Calculated properties

[r2SCAN+U+rVV10] LiTlMnI4 (I-4): DOS effective mass md* of the conduction band = 2.2 m_0, effective density of states in the conduction band at 300 K = 8e+19 cm⁻³, CB1–CB2 separation within the CBM spin channel = 0.08 eV, mh* = 4.3 m_0, hole DOS mass mdh = 3.1 m_0, NV (300 K) = 1.4e+20 cm⁻³
[r2SCAN+U] Na2MnPd2O6 (C2/m): DOS effective mass md* of the conduction band = 2.5 m_0, effective density of states in the conduction band at 300 K = 1e+20 cm⁻³, CB1–CB2 separation within the CBM spin channel = 0.06 eV, mh* = 7.7 m_0, hole DOS mass mdh = 10 m_0, NV (300 K) = 8.5e+20 cm⁻³
[DFT-r2SCAN] monoclinic Ac2CrO6 (#15): DOS effective mass md* of the conduction band = 17 m_0, effective density of states in the conduction band at 300 K = 1.7e+21 cm⁻³, energy of the next conduction band above the lowest one = 0.00 eV, mh* = 3.4 m_0, hole DOS mass mdh = 11 m_0, NV (300 K) = 8.9e+20 cm⁻³
[r2SCAN+rVV10] orthorhombic C3H7NS (#19): DOS effective mass md* of the conduction band = 3.9 m_0, effective density of states in the conduction band at 300 K = 2e+20 cm⁻³, energy of the next conduction band above the lowest one = 0.00 eV, mh* = 5.5 m_0, hole DOS mass mdh = 7.5 m_0, NV (300 K) = 5.1e+20 cm⁻³
[r2SCAN+rVV10] monoclinic C3H5N7O7 (#7): DOS effective mass md* of the conduction band = 14 m_0, effective density of states in the conduction band at 300 K = 1.4e+21 cm⁻³, energy of the next conduction band above the lowest one = 0.00 eV, mh* = 16 m_0, hole DOS mass mdh = 14 m_0, NV (300 K) = 1.2e+21 cm⁻³
[DFT-r2SCAN] trigonal AgPdAsO6 (#163): DOS effective mass md* of the conduction band = 6.8 m_0, effective density of states in the conduction band at 300 K = 4.4e+20 cm⁻³, CB1–CB2 separation within the CBM spin channel = 0.00 eV, mh* = 2.2 m_0, hole DOS mass mdh = 5.3 m_0, NV (300 K) = 3.1e+20 cm⁻³
[DFT-r2SCAN] tetragonal TbY4N5 (#139): DOS effective mass md* of the conduction band = 0.59 m_0, effective density of states in the conduction band at 300 K = 1.1e+19 cm⁻³, energy of the next conduction band above the lowest one = 0.24 eV, mh* = 0.51 m_0, hole DOS mass mdh = 1.2 m_0, NV (300 K) = 3.2e+19 cm⁻³
[r2SCAN+U] monoclinic CaFeF5 (#15): DOS effective mass md* of the conduction band = 42 m_0, effective density of states in the conduction band at 300 K = 6.9e+21 cm⁻³, CB1–CB2 separation within the CBM spin channel = 0.00 eV, mh* = 3.4 m_0, hole DOS mass mdh = 13 m_0, NV (300 K) = 1.2e+21 cm⁻³
[DFT-r2SCAN] monoclinic Na2Ba6Si4O15 (#14): DOS effective mass md* of the conduction band = 0.60 m_0, effective density of states in the conduction band at 300 K = 1.2e+19 cm⁻³, energy of the next conduction band above the lowest one = 0.06 eV, mh* = 2.9 m_0, hole DOS mass mdh = 3.8 m_0, NV (300 K) = 1.9e+20 cm⁻³
[r2SCAN+rVV10] tetragonal Tl4RhSbCl12 (#123): DOS effective mass md* of the conduction band = 0.82 m_0, effective density of states in the conduction band at 300 K = 1.9e+19 cm⁻³, energy of the next conduction band above the lowest one = 1.65 eV, mh* = 2.8 m_0, hole DOS mass mdh = 5.4 m_0, NV (300 K) = 3.2e+20 cm⁻³
[DFT-r2SCAN] Cs2ZnZr2F12·6H2O (P21/c): DOS effective mass md* of the conduction band = 22 m_0, effective density of states in the conduction band at 300 K = 2.6e+21 cm⁻³, energy of the next conduction band above the lowest one = 0.00 eV, hole DOS mass mdh = 21 m_0, NV (300 K) = 2.4e+21 cm⁻³, valence-band separation Ev1 − Ev2 = 0.00 eV
[DFT-r2SCAN] monoclinic TlSr2RuO6 (#12): DOS effective mass md* of the conduction band = 0.54 m_0, effective density of states in the conduction band at 300 K = 9.9e+18 cm⁻³, CB1–CB2 separation within the CBM spin channel = 0.52 eV, mh* = 2.5 m_0, hole DOS mass mdh = 2.4 m_0, NV (300 K) = 9.1e+19 cm⁻³